Compound	Method	Remark	Al-C bond length in the transition state (breaking bond) [Å]	abs(ν_imag) at the TS, rigid slab [1/cm]	net charge on the adsorbate at the saddle point (Bader partitioning) [e]	ZPE correction to the forward barrier [eV]
aluminum–ligand bond scission Al(CH₃CH(CH₂)CH₃)(CH₂CHCH₂)* → Al(CH₂CHCH₂)* + CH₃CH(CH₂)CH₃* on Al/Rh-terminated RhAl(110)	rev-vdW-DF2	-	2.72	123	0.40	-0.06
decomposition of adsorbed Al(CH₃)I to adsorbed AlI and adsorbed CH₃ on Al/Sc-terminated Al₃Sc(111)	rev-vdW-DF2	-	2.63	106	-1.03	-0.03
the reaction Al(C2H5)(Cp)* → Al(C2H5)* + (Cp)* on Al/Ir-terminated IrAl(110)	rev-vdW-DF2	the barrier may be too low, as DFT didn't follow the whole path	4.60	20	0.15	-0.02